Simulation summary

Q: What does r2SCAN+rVV10 give for MoHfSe2Te2 in P2/m, monoclinic?
A: The D(E) averaged from about 0.2 eV below to about 0.2 eV above EF is 0.615 states/eV per atom.

Q: What does DFT (PBE) give for MoNb2HfN4 in P2/m, monoclinic?
A: The D(E) averaged from about 0.2 eV below to about 0.2 eV above EF is 0.267 states/eV per atom.

Task: estimate the DFT (r2SCAN) result for Re2Na2AsP in P4mm, tetragonal.
Answer: D(E) averaged from about 0.2 eV below to about 0.2 eV above EF 0.458 states/eV per atom

Q: What does DFT (PBE) give for Co7W in Pmm2, orthorhombic (+1.5% biaxial strain in (100), no Poisson relaxation)?
A: The D(E) averaged from about 0.2 eV below to about 0.2 eV above EF is 1.106 states/eV per atom, the spin polarization near the Fermi level is -37.77 %, the maximum spin magnetic moment on a single atom is 1.672 μ_B and the half-trace of the in-plane stress tensor (compression negative) is 6.921 GPa.